Calculated properties

3R-MoS2 in R3m, Ru on Mo's site / DD-RSH-CAM / spectral width of the emission at T = 300 K (e⁻ capture, initial q = +1): 0.25 eV
tetragonal lead titanate, Er-for-Pb substitution / DD-RSH-CAM (remark: this method missed its lab check on levels) / emission bandwidth at 300 K for hole capture by a center of charge 0: 0.71 eV
ordered In0.25Al0.75As in P-43m, cubic, P-for-Al substitution, ordered phase of the alloy / DD-RSH-CAM / emission bandwidth at 300 K for hole capture by a center of charge 0: 0.24 eV
ordered Ga0.75Al0.25P in P-43m, cubic, Rh-for-Ga substitution, ordered phase of the alloy / DD-RSH-CAM (remark: a lower state may be missing) / spectral width of the emission at T = 300 K (e⁻ capture, initial q = +1): 0.29 eV
YAG garnet, K-for-Al substitution, lattice site of multiplicity 16 and Wyckoff letter a, bonded to 6 O, bond lengths averaging 1.92 Å / DFT-HSE06 (remark: a lower state may be missing) / spectral width of the emission at T = 300 K (e⁻ capture, initial q = -1): 0.81 eV
ordered Mg0.125Zn0.875Se in F-43m, cubic, Bi-for-Se substitution, ordered alloy, 16e, Zn×4 at 2.47 Å on average / DFT-HSE06 (remark: not checked against measurements) / emission bandwidth at 300 K for hole capture by a center of charge -1: 0.32 eV
YAl3N4 in Cm, monoclinic, Be-for-Al substitution, ordered compound, not a random alloy, Wyckoff site 2a, 4 × N at d_avg = 1.92 Å / DD-RSH-CAM (remark: this method missed its lab check on levels) / spectral width of the emission at T = 300 K (e⁻ capture, initial q = 0): 0.61 eV
Al7BN8 in Cm, Mn on B's site, an ordered alloy / DD-RSH-CAM (remark: this method missed its lab check on levels) / spectral width of the emission at T = 300 K (e⁻ capture, initial q = 0): 0.67 eV